Calculated properties

compound, symmetry, system, theory, atomic volume [Å^3/atom]
URhSn5, "P4/mmm, No. 123", -, LDA, 22
Bi2OS2, "P4/nmm, No. 129", external pressure of 2 GPa, rev-vdW-DF2, 21
Cu3Bi, "Pmmn, No. 59", -, r²SCAN, 16
Cd3SbBr3, Pm-3m, -, r²SCAN, 29